Computed values

BeBaSi₂Te₆ (space group No. 1) by HSEsol → net magnetic moment μ 0.0 Bohr magnetons per atom